Relaxed structures from a DFT study of the reaction O-H* + Ta(NMe2)5 → O-Ta(NMe2)4* + HNMe2 (first ligand exchange) on hydroxylated monoclinic ZrO2(001), with 7.5 bridging OH per nm²

They can include metastable forms and reference structures, such as a clean host or a free molecule. Learned potentials proposed many of the starting structures, and made any amorphous part.

A slab (C8H39N4O72TaZr32), relaxed in r2SCAN+rVV10 with the first 36 atoms held:
156
Lattice="10.2553 0 0 0 10.4642 0 0 0 32.5" pbc="T T F"
H 3.344 1.965 6.001
H 8.471 1.965 6.001
H 3.344 7.197 6
H 8.47 7.197 6.002
O 3.894 1.322 6.456
O 9.021 1.323 6.457
O 3.893 6.554 6.456
O 9.021 6.554 6.456
H 0.603 0.282 6.557
H 5.73 0.278 6.562
H 0.602 5.511 6.561
H 5.73 5.51 6.561
O 4.349 3.903 6.783
O 9.478 3.904 6.783
O 4.349 9.136 6.783
O 9.477 9.136 6.783
O 1.222 0.825 7.076
O 6.349 0.824 7.077
O 1.222 6.057 7.077
O 6.349 6.056 7.077
Zr 3.026 5.014 7.702
Zr 8.153 5.014 7.702
Zr 3.026 10.246 7.702
Zr 8.154 10.246 7.702
Zr 5.121 2.435 7.93
Zr 10.249 2.435 7.93
Zr 5.122 7.667 7.93
Zr 10.249 7.667 7.93
O 1.74 3.493 8.247
O 6.868 3.492 8.246
O 1.74 8.725 8.247
O 6.868 8.724 8.246
O 3.649 1.244 9.036
O 8.777 1.244 9.037
O 3.649 6.476 9.036
O 8.777 6.476 9.037
O 4.069 3.926 9.336
O 9.202 3.925 9.326
O 4.066 9.159 9.344
O 9.203 9.158 9.333
O 0.861 1.645 9.854
O 5.977 1.648 9.859
O 0.856 6.881 9.851
O 5.98 6.884 9.852
Zr 2.501 2.802 10.243
Zr 7.627 2.797 10.229
Zr 2.492 8.039 10.249
Zr 7.627 8.031 10.232
Zr 4.751 0.221 10.684
Zr 9.903 0.213 10.677
Zr 4.753 5.457 10.675
Zr 9.886 5.451 10.668
O 1.32 4.29 10.981
O 6.45 4.307 10.961
O 1.333 9.527 11.005
O 6.443 9.526 10.973
O 8.325 1.33 11.609
O 3.176 6.571 11.635
O 8.312 6.565 11.621
O 3.172 1.336 11.667
O 3.661 3.868 11.914
O 8.787 3.872 11.885
O 3.665 9.11 11.943
O 8.793 9.102 11.902
O 0.401 0.9 12.595
O 5.505 0.891 12.582
O 0.389 6.136 12.573
O 5.502 6.134 12.586
Zr 7.209 4.99 12.846
Zr 2.104 5.003 12.863
Zr 2.12 10.23 12.927
Zr 7.214 10.214 12.851
Zr 4.326 2.405 13.328
Zr 9.475 2.424 13.272
Zr 4.337 7.662 13.339
Zr 9.48 7.656 13.296
O 6.027 3.485 13.607
O 0.892 3.54 13.661
O 0.924 8.743 13.652
O 6.031 8.733 13.657
O 7.904 1.29 14.164
O 2.766 6.521 14.241
O 7.886 6.531 14.203
O 2.739 1.313 14.34
O 8.348 3.991 14.441
O 3.214 3.996 14.48
O 8.343 9.206 14.463
O 3.252 9.257 14.56
O 5.061 1.787 15.328
O 10.147 1.819 15.328
O 10.178 7.043 15.322
O 5.039 7.008 15.373
Zr 6.868 2.76 15.532
Zr 1.667 2.829 15.592
Zr 1.745 8.006 15.589
Zr 6.825 8.002 15.589
Zr 8.95 0.194 15.794
Zr 8.923 5.467 15.803
Zr 3.792 5.39 15.888
Zr 3.817 0.308 16.046
O 5.737 4.487 16.234
O 0.531 4.537 16.33
O 0.544 9.68 16.312
O 5.655 9.665 16.348
H 6.341 5.158 16.628
O 7.549 1.237 16.671
H 1.163 5.208 16.689
H 1.144 10.352 16.709
O 2.392 6.476 16.784
O 7.559 6.509 16.771
H 6.285 10.296 16.757
O 2.218 1.285 16.931
O 3.034 3.7 17.014
O 8.148 3.831 17.004
O 8.114 9.099 17.05
O 2.939 9.07 17.098
H 8.853 3.215 17.231
H 8.681 8.43 17.443
H 3.512 8.418 17.511
H 5.685 2.81 18.006
H 9.181 1.6 18.132
N 4.382 1.163 18.32
H 4.981 4.695 18.267
H 0.309 0.497 18.364
H 6.489 1.337 18.54
C 10.077 1.398 18.735
C 5.587 1.939 18.657
Ta 2.745 2.552 18.689
H 3.937 6.095 18.672
N 0.733 2.522 18.76
H 5.156 9.724 18.832
H 9.371 3.826 19.122
C 4.394 5.164 19.051
H 3.434 9.942 19.197
C 4.402 10.437 19.191
H 0.703 4.55 19.349
C 0.13 3.634 19.489
N 3.402 4.256 19.585
H 9.697 1.172 19.74
H 5.55 2.297 19.694
H 5.105 5.46 19.835
H 4.659 0.245 20.217
H 1.308 0.364 20.306
H 2.286 5.797 20.494
N 2.779 1.855 20.624
H 0.06 3.421 20.566
C 2.817 4.872 20.765
C 1.888 0.815 21.107
H 2.114 4.205 21.255
H 4.405 2.953 21.386
H 3.594 5.151 21.491
H 2.464 0.002 21.573
C 3.71 2.174 21.688
H 1.191 1.191 21.871
H 4.292 1.292 21.994
H 3.177 2.518 22.589

A slab (C8H39N4O72TaZr32), relaxed in r2SCAN+rVV10 with the first 36 atoms held:
156
Lattice="10.2553 0 0 0 10.4642 0 0 0 32.5" pbc="T T F"
H 3.344 1.965 6.001
H 8.471 1.965 6.001
H 3.344 7.197 6
H 8.47 7.197 6.002
O 3.894 1.322 6.456
O 9.021 1.323 6.457
O 3.894 6.554 6.456
O 9.021 6.554 6.456
H 0.603 0.282 6.557
H 5.73 0.278 6.562
H 0.602 5.511 6.561
H 5.73 5.51 6.561
O 4.349 3.903 6.783
O 9.478 3.904 6.783
O 4.349 9.136 6.783
O 9.477 9.136 6.783
O 1.222 0.825 7.076
O 6.349 0.824 7.078
O 1.222 6.057 7.077
O 6.349 6.056 7.077
Zr 3.026 5.014 7.702
Zr 8.153 5.014 7.702
Zr 3.026 10.246 7.702
Zr 8.154 10.246 7.702
Zr 5.121 2.435 7.93
Zr 10.249 2.435 7.93
Zr 5.122 7.667 7.93
Zr 10.249 7.667 7.93
O 1.74 3.493 8.247
O 6.868 3.492 8.246
O 1.74 8.725 8.247
O 6.868 8.724 8.246
O 3.649 1.244 9.036
O 8.777 1.244 9.037
O 3.649 6.476 9.036
O 8.777 6.476 9.036
O 4.075 3.924 9.33
O 9.195 3.928 9.343
O 4.075 9.159 9.325
O 9.193 9.157 9.343
O 0.854 1.645 9.851
O 5.982 1.651 9.858
O 0.852 6.878 9.853
O 5.987 6.882 9.856
Zr 2.497 2.799 10.231
Zr 2.502 8.027 10.226
Zr 7.624 8.037 10.249
Zr 7.623 2.807 10.251
Zr 4.762 0.218 10.669
Zr 9.875 0.226 10.68
Zr 4.776 5.442 10.674
Zr 9.879 5.458 10.683
O 1.315 4.299 10.971
O 6.466 4.299 10.997
O 1.312 9.523 10.97
O 6.45 9.525 10.99
O 3.191 1.335 11.615
O 8.305 1.341 11.639
O 3.199 6.561 11.605
O 8.3 6.574 11.665
O 3.665 3.875 11.895
O 8.796 3.882 11.94
O 3.662 9.1 11.877
O 8.784 9.107 11.941
O 0.386 0.908 12.574
O 5.51 0.892 12.593
O 0.378 6.14 12.585
O 5.525 6.117 12.592
Zr 2.082 4.989 12.85
Zr 2.084 10.217 12.836
Zr 7.258 5.013 12.922
Zr 7.218 10.216 12.897
Zr 4.365 2.442 13.285
Zr 9.464 2.419 13.326
Zr 9.443 7.643 13.349
Zr 4.356 7.651 13.265
O 0.901 3.5 13.644
O 6.067 3.52 13.648
O 6.043 8.723 13.657
O 0.88 8.757 13.653
O 2.768 1.302 14.187
O 7.897 1.28 14.242
O 2.778 6.53 14.162
O 7.885 6.529 14.34
O 3.216 3.978 14.449
O 3.229 9.225 14.421
O 8.336 9.206 14.54
O 8.396 4.005 14.554
O 5.031 1.884 15.328
O 5.026 7.034 15.328
O 10.212 7.02 15.338
O 10.185 1.752 15.356
Zr 1.755 8.008 15.54
Zr 1.717 2.753 15.569
Zr 6.877 2.786 15.585
Zr 6.74 8.07 15.692
Zr 3.806 0.259 15.764
Zr 3.832 5.413 15.792
Zr 8.947 0.145 15.894
Zr 9.002 5.498 15.998
O 5.735 9.905 16.111
O 0.568 4.409 16.317
O 5.689 4.449 16.347
O 0.599 9.712 16.348
H 6.343 0.109 16.523
O 2.456 6.474 16.664
H 1.219 10.375 16.729
O 2.447 1.276 16.764
O 7.553 1.263 16.783
H 1.18 5.024 16.768
H 6.297 5.102 16.754
O 7.44 6.469 16.911
O 2.998 3.855 17.039
O 3.078 9.074 16.961
O 8.107 3.832 17.104
O 8.173 8.978 17.128
H 3.795 8.456 17.15
H 8.686 3.137 17.431
H 3.564 3.189 17.44
H 0.35 8.19 18.026
H 5.252 6.036 18.228
N 5.903 8.044 18.221
N 9.65 6.29 18.321
H 1.443 6.832 18.311
H 3.935 7.213 18.359
C 4.971 7.006 18.645
C 0.484 7.263 18.589
Ta 7.975 7.625 18.602
H 6.23 10.094 18.64
H 8.149 0.333 18.729
H 4.531 9.606 18.696
C 5.556 9.288 18.923
H 9.267 4.33 19.049
H 0.719 4.776 18.961
H 7.266 4.796 19.128
H 9.85 0.25 19.246
C 9.967 5.145 19.186
C 8.808 0.019 19.531
H 4.967 6.886 19.734
H 0.539 7.509 19.653
N 8.659 9.073 19.841
H 5.617 9.16 20.012
C 7.065 5.175 20.131
H 9.946 5.441 20.244
N 7.368 6.598 20.249
H 6.005 4.986 20.348
H 8.582 0.631 20.414
H 7.653 4.583 20.846
H 0.171 9.143 20.99
C 9.381 8.812 21.079
H 9.378 7.754 21.332
C 6.897 7.078 21.533
H 6.997 8.158 21.608
H 5.841 6.821 21.694
H 8.94 9.372 21.914
H 7.46 6.616 22.358

A slab (C8H39N4O72TaZr32), relaxed in r2SCAN+rVV10 with the first 36 atoms held:
156
Lattice="10.2553 0 0 0 10.4642 0 0 0 32.5" pbc="T T F"
H 3.344 1.965 6.001
H 8.471 1.965 6.001
H 3.344 7.197 6
H 8.47 7.197 6.002
O 3.894 1.322 6.456
O 9.021 1.323 6.457
O 3.894 6.554 6.456
O 9.021 6.554 6.456
H 0.603 0.282 6.557
H 5.73 0.278 6.562
H 0.602 5.511 6.561
H 5.73 5.51 6.561
O 4.349 3.903 6.783
O 9.478 3.904 6.783
O 4.349 9.136 6.783
O 9.477 9.136 6.783
O 1.222 0.825 7.076
O 6.349 0.824 7.078
O 1.222 6.057 7.077
O 6.349 6.056 7.077
Zr 3.026 5.014 7.702
Zr 8.153 5.014 7.702
Zr 3.026 10.246 7.702
Zr 8.154 10.246 7.702
Zr 5.121 2.435 7.93
Zr 10.249 2.435 7.93
Zr 5.122 7.667 7.93
Zr 10.249 7.667 7.93
O 1.74 3.493 8.247
O 6.868 3.492 8.246
O 1.74 8.725 8.247
O 6.868 8.724 8.246
O 3.649 1.244 9.036
O 8.777 1.244 9.037
O 3.649 6.476 9.036
O 8.777 6.476 9.036
O 9.202 3.926 9.332
O 4.067 9.157 9.343
O 9.196 9.151 9.336
O 4.067 3.924 9.354
O 0.862 1.642 9.839
O 5.986 1.643 9.846
O 0.86 6.878 9.843
O 5.984 6.876 9.848
Zr 2.489 2.807 10.249
Zr 7.62 2.809 10.231
Zr 2.499 8.031 10.243
Zr 7.625 8.03 10.241
Zr 4.754 0.23 10.675
Zr 9.893 0.215 10.666
Zr 4.76 5.461 10.686
Zr 9.898 5.454 10.67
O 1.344 4.317 10.98
O 6.445 4.3 10.979
O 1.317 9.505 10.991
O 6.437 9.517 10.986
O 8.312 1.334 11.619
O 3.191 1.353 11.628
O 3.185 6.575 11.65
O 8.329 6.569 11.622
O 8.786 3.876 11.897
O 3.66 9.113 11.941
O 8.785 9.112 11.924
O 3.666 3.899 11.981
O 0.411 0.92 12.526
O 5.518 0.919 12.567
O 0.416 6.161 12.572
O 5.534 6.16 12.573
Zr 2.104 5.01 12.907
Zr 7.233 5.004 12.872
Zr 2.103 10.226 12.884
Zr 7.197 10.201 12.874
Zr 9.437 2.38 13.248
Zr 4.358 2.425 13.33
Zr 4.338 7.651 13.336
Zr 9.491 7.658 13.315
O 0.894 3.502 13.57
O 6.046 3.527 13.642
O 0.871 8.832 13.713
O 6.012 8.756 13.679
O 2.784 1.271 14.218
O 7.875 1.269 14.207
O 7.937 6.512 14.213
O 2.763 6.527 14.269
O 8.39 3.957 14.483
O 8.333 9.185 14.513
O 3.229 9.218 14.563
O 3.201 3.981 14.66
O 10.202 1.654 15.215
O 5.134 1.771 15.305
O 5.089 6.974 15.321
O 10.243 7.025 15.312
Zr 1.538 2.858 15.522
Zr 6.888 2.808 15.579
Zr 6.87 7.96 15.61
Zr 1.728 8.065 15.642
Zr 9.076 5.396 15.848
Zr 8.905 0.186 15.851
Zr 3.791 0.338 15.873
Zr 3.811 5.504 15.955
O 0.548 4.372 16.28
O 5.738 4.49 16.263
O 5.589 9.643 16.384
O 0.446 9.631 16.511
H 6.368 5.125 16.666
O 7.642 1.339 16.787
O 2.656 1.712 16.797
O 7.659 6.512 16.767
O 2.595 6.752 16.86
H 6.205 10.173 16.917
O 8.136 3.884 17.101
O 8.021 9.113 17.111
O 2.874 9.38 17.186
H 1.038 10.04 17.161
H 3.293 3.215 17.431
H 8.707 3.182 17.429
H 8.587 8.449 17.517
H 3.44 8.72 17.599
O 3.384 4.168 17.691
H 4.846 6.959 17.981
H 0.538 2.185 18.41
H 6.221 1.608 18.596
H 0.742 3.935 18.562
H 5.845 5.605 18.576
H 4.469 1.423 18.859
C 5.202 6.429 18.883
C 0.785 2.998 19.116
C 5.414 1.711 19.332
H 2.76 7.547 19.33
H 5.833 7.149 19.422
H 7.38 3.515 19.529
H 2.148 0.689 19.685
N 2.091 2.79 19.683
N 4.114 5.975 19.724
N 5.349 3.083 19.821
Ta 3.642 4.036 19.784
H 0.002 2.997 19.891
H 5.609 1.003 20.151
C 3.284 7.075 20.171
C 6.627 3.552 20.325
C 2.192 1.53 20.393
H 6.551 4.585 20.667
H 3.896 7.842 20.666
H 3.134 1.462 20.944
H 2.537 6.718 20.88
H 1.377 1.409 21.121
H 6.968 2.935 21.166
N 3.155 4.334 21.726
H 1.186 3.606 21.771
H 5.017 5.242 22.128
C 1.916 4.071 22.428
C 4.077 5.008 22.625
H 1.479 5.003 22.817
H 3.654 5.951 23.003
H 2.079 3.413 23.295
H 4.297 4.377 23.498
